Compound; System; Functional; Remark; Result
amorphous 4:2:3 indium-gallium-zinc oxide; "Ga atom (bonded to 4 O; 3.82 Å from the defect) at an O vacancy (charge +2; the missing O was bonded to 2 In, 1 Ga and 1 Zn; nearest metals Ga at 2.0 Å, In at 2.1 Å, In at 2.5 Å, Zn at 2.6 Å and Zn at 3.2 Å)"; r²SCAN; "not checked against measurements; a learned potential made the glass; without the cell's charged background, about 0.2 eV higher per unit of positive charge; with the core hole its sign may differ"; "initial-state contribution to the Ga 1s binding energy shift from the average over Ga atoms in the defect-free film 0.08 eV; initial-state Ga 1s core-level binding energy shift relative to the same atom in the defect-free structure 0.02 eV"
CdSnO₃ with the perovskite structure; SG Pnma, σij = 0, pseudocubic a ≤ b ≤ c; LDA; this method missed its lab check; "lattice parameter a 3.877 Å; b 3.877 Å; cell parameter along the c axis 3.919 Å; cell volume per formula unit 58.88 Å3"
silicon at the Σ7 (0001) twist grain boundary in hexagonal close-packed ruthenium; solute coverage of one atom per 1.33 nm²; GGA-PBEsol; the same calculation in r2SCAN missed its lab check; energy change on moving the solute from a substitutional site in bulk Ru to the most stable segregation site -0.64 eV
a 6-atom Sb cluster on Mo(110); lowest heaped or upright form; r²SCAN+rVV10; -; "minimum Sb-Sb interatomic distance in the cluster 2.74 Å; closest contact with a surface Mo atom 2.69 Å; net atomic charge summed over the cluster, Bader method -1.25 e; μ_spin(cluster), Hirshfeld 0.0 μB; E_adh, frozen free-cluster reference (positive = bound) 14.00 eV"
amorphous SiO₂ with a surface Si-CH₃ density of 4.1 nm⁻²; "C atom (in a molecule with no bond to the surface; bonded to N and 2 C) of intact adsorbed aniline, adsorbed at an areal density of 0.69/nm²"; r²SCAN on r²SCAN+rVV10 geometries; one small patch, and a learned potential made the glass; "ground-state partial charge on C from Bader analysis 0.41 e; Q_Bader of C (final state, incl. core-hole charge) -0.83 e; Bader electrons gained by the adsorbate upon core-hole creation (overestimates the charge transfer) 0.08"
Cl-substituted β-Ga₂O₃(010) (rearranged, initially clean, 5.1 O replaced per nm², 2 Cl per replaced O); removal of one surface atom as GaCl3(g), simulation cell with a 1.37 nm² cross-section parallel to the surface; r²SCAN+rVV10; "not checked against measurements; a rebuilt layer, which a real surface needn't reach; an upper bound"; ΔE_removal at the most favorable site found, with any ligands drawn from the surface 2.29 eV
Ge–Ge bond rupture on OH⁻ attack in aqueous medium (germanium represented by the cluster GeH(GeH₃)(OH)–GeH₃); with 3 extra explicit water molecules and 1 M etchant, via an associative route; PBE0-D3(BJ)/SMD//B3LYP-D4; "this method missed its lab check; ωB97M-V's barriers for Ge and SiGe are far above those from measured etch rates"; "ΔG‡ at 25 °C (maximum rise in G from the reactants or any prior minimum) 76.5 kJ/mol; log₁₀(k_TST/s⁻¹) per bond (25 °C, [etchant] = 1 M) -0.6"
amorphous 2:1:3 indium-gallium-zinc oxide; "O atom (bonded to 3 In and 1 Zn; to 3 In and 2 Zn without the defect; 3.16 Å from the defect) at an O vacancy (charge 0; the missing O was bonded to 1 In and 2 Zn; nearest metals In at 1.2 Å, Zn at 2.3 Å, Zn at 2.4 Å, In at 3.0 Å and Zn at 3.1 Å)"; LAK on r²SCAN geometries; "such values missed their lab check; a learned potential made the glass; includes a lasting rearrangement of the glass"; C_Q (e²qQ/h) of ¹⁷O 2.10 MHz
nitrogen on the oxygen sublattice at the 90-degree head-to-tail (011) domain wall in Pca21-phase HfO₂; a twin that exchanges b and c, by the operation (a,c,b), charge -1, defect at (0.25, 0.75, 0.75) of the non-polar parent's cell, 3-fold O site, one defect per 74 Å² of wall; HSE06 on r²SCAN+rVV10 geometries; "not checked against measurements; the periodic cell distorts the wall's potential step; the wall slides freely from some places; uncorrected for its images' field, which can attract the wall"; defect–wall interaction energy, with attraction counted as positive 0.145 eV
amorphous Si₄₀O₇₀ (SiOₓ, x = 1.75); reaction Si-Si + HF → Si-F + H-Si of one molecule with one Si-Si bond, single site chosen for a low-energy TS: bond length 2.37 Å, Si under attack bound to 3 O and 1 Si, departing Si bound to 3 O and 1 Si with angles of 107°, 110° and 112° to that bond; r²SCAN on r²SCAN+rVV10 geometries; "barely checked against measurements; the glass is a bond-switching model; other bonds change too; probably about 0.2 eV too low, to judge by coupled cluster on molecules; the highest of 2 saddles; a higher saddle may lie on the way"; "E(TS) − E(free molecule) − E(empty glass) 1.13 eV; activation barrier ΔE‡ referenced to the molecule's most stable precursor state at the bond 1.51 eV"
amorphous ternary oxide containing indium and gallium in a mole ratio of 1 to 2; "O atom (bonded to 2 In and 1 Ga; 2.50 Å from the defect) at interstitial H (charge -1; as H on metal; nearest metals In at 1.8 Å, Ga at 1.9 Å, Ga at 3.2 Å, In at 3.3 Å and Ga at 3.7 Å)"; LAK on r²SCAN geometries; "such values missed their lab check; a learned potential made the glass; usually not the lowest form at this charge"; C_Q (e²qQ/h) of ¹⁷O 5.61 MHz
sinoite (Si₂N₂O); missing Si atom (v_Si), spin-polarized, total moment 1 μB at charge state -1 and 0 μB at charge state -2, not the lowest-energy structure but a metastable one at charge state -1; HSE; "one charge is never the lowest (negative U); the carrier changes its orbital on the way; such barriers missed their lab check, and real ones can be far lower"; "classical barrier for electron capture at charge state -1 (configuration-coordinate diagram) 2.34 eV; Marcus barrier height for hole trapping at the defect with charge -2 0.33 eV"
amorphous In-Ga-Zn oxide (In:Ga:Zn = 1:3:6); "O atom (neighbours Zn at 1.90 Å (which has 3 O), Zn at 1.96 Å (4 O), Zn at 1.97 Å (4 O), Zn at 2.00 Å (4 O); 2.68 Å from the defect) at an O vacancy (charge +2; the missing O was bonded to 1 In and 2 Zn; nearest metals In at 2.1 Å, Zn at 2.3 Å, Zn at 3.0 Å, Ga at 3.3 Å and Zn at 3.4 Å), 1 eV broadening, energy scale calibrated to ZnO's measured peak"; LAK with a full core hole on r²SCAN geometries; "not checked against measurements; a learned potential made the glass"; "O K-edge σ_abs at peak 1 of 3 1.06 Mb; cross section at the 2nd of 3 maxima in the O K-edge NEXAFS 0.99 Mb; O K-edge XANES peak cross-section (peak 3 of 3) 0.45 Mb"
amorphous Al2O3 with 7.2 OH per nm²; "reaction O-[C2H5]* + MoO2Cl2 → O-MoO2Cl* + [C2H5]Cl at a full inhibitor layer of iodoethane (bound by EtI + H* → C2H5* + HI; 4.5 per nm²), 1.11 nm² cell, gas at 10 Pa"; transition-state theory on ωB97M-V//r²SCAN+rVV10; "not checked against measurements; from a constrained structure, not a true saddle; one patch of a glass that a learned potential made; the slab has a lower form; with estimated vibrations"; "log10 of the site-normalized net reaction rate in s⁻¹ at 250 °C, with competing channels neglected -8.8; log10 of the site-normalized net reaction rate in s⁻¹ at 400 °C, with competing channels neglected -7.0; log10 of the site-normalized net reaction rate in s⁻¹ at 550 °C, with competing channels neglected -5.9"
otherwise hydrogen-terminated Si(110) surface; "reaction Si2H5* + H* → SiH2* + SiH4(g) (elimination from an adsorbed fragment; the group's SiH3 leaves with the other site's H, and its Si atom bonds to that site) at two bonded surface atoms (Si-Si2H5 and Si-H), calculated in a cell of 1.25 square nanometers"; r²SCAN+rVV10; its k-points omit Γ, so the gap may be too wide; "vacuum-referenced highest occupied level of the unreacted slab -5.31 eV; lowest unoccupied energy level of the starting slab with respect to vacuum -3.26 eV; highest occupied level of the slab relative to the vacuum level after the reaction and removal of any gaseous product -5.09 eV"
gas-phase dissociation HfCp2(OH) → HfCp(OH) + Cp; -; r²SCAN-D4//ωB97X-D3(BJ); not checked against measurements; dissociation energy at 0 K 4.37 eV
the aqueous oxidation of the Ge-Ge bond of GeHF2-GeH3 (a cluster model of germanium) by HO2⁻; 3 further explicit waters, etchant at 1 mol/L, multistep oxidation; B3LYP-D4/C-PCM; "this method missed its lab check; ωB97M-V's barriers for Ge and SiGe are far above those from measured etch rates"; Gibbs free energy rise ΔG (25 °C, between the two barrier-defining points of ωB97M-V) 77.4 kJ/mol
amorphous In-Zn oxide (In:Zn = 1:3); "O atom (bonded to 2 In and 2 Zn; 3.56 Å from the defect) at interstitial H (charge -1; as a hydroxyl; nearest metals Zn at 2.2 Å, Zn at 2.3 Å, Zn at 2.4 Å, Zn at 2.6 Å and In at 2.8 Å)"; r²SCAN; "not checked against measurements; a learned potential made the glass; it may ionize in a larger cell; metals trap two of the electrons, and in HSE06 such forms are almost never as stable as charge +1; without the cell's charged background, about 0.2 eV higher per unit of positive charge; with the core hole its sign may differ"; "initial-state contribution to the O 1s binding energy shift from the average over O atoms in the defect-free film 0.26 eV; initial-state O 1s core-level binding energy shift relative to the same atom in the defect-free structure 0.18 eV"
clean AlN(101̄0); "surface Al atom (bonded to H and 3 N; 0.1 Å above the adsorbate-free surface's top heavy atom) beside reacted H2 (split into H (on N) and H (on Al)), adsorbed at an areal density of 1.08/nm²"; HSE06 ΔSCF on r²SCAN+rVV10 geometries; "its lab check passed, but had no case like this; other products may be lower"; Al 2p3/2 chemical shift referenced to the substrate's own Al 2p3/2 line -0.28 eV
Cu₂O(100) with 5.6 bridging OH/nm² (model of native copper oxide); "reaction C6H6N* + H* → aniline at a full inhibitor layer of aniline (bound by aniline + OH* → C6H6N* + H2O; 4.2 per nm²), cell footprint 1.43 nm²"; optB88-vdW//r²SCAN+rVV10; "r2SCAN+rVV10 missed its lab check on layers' densities and losses; a higher saddle may lie on the way"; ΔE‡ 1.39 eV
(Zr_MoV_Se) pair in suspended monolayer 2H-MoSe₂; -; r²SCAN+rVV10; "a lower bound, as the guest's own compounds aren't counted; not checked against measurements"; "formation energy of the neutral defect (Mo-rich, Zr from hcp Zr) 0.79 eV; formation energy of the neutral defect (Se-rich, Zr from hcp Zr) -0.24 eV"
aqueous cleavage of the Ge-O bond of GeH(GeH3)2-OH (a cluster model of germanium) by HF with H3O⁺; 3 more waters included explicitly, 1 mol dm⁻³ etchant with its components already associated, proceeds associatively; ωB97M-V/C-PCM//B3LYP-D4; "this method missed its lab check; a structure keeps a stray imaginary mode"; Gibbs free energy of the first transition state (Ge-F bond formation and H transfer) relative to the separated reactants at 25 °C 24.8 kJ/mol
splitting of adsorbed C2 into 2 adsorbed carbon atoms on the (111) surface of rhodium; -; optB88-vdW//rev-vdW-DF2; not checked against measurements; surface reaction energy ΔE, each adsorbate in its own cell -0.69 eV
gaseous TiF3(C2H4); name: (ethylene)trifluorotitanium; ωB97M-V//ωB97X-D3(BJ); not checked against measurements; adiabatic ionization energy 7.92 eV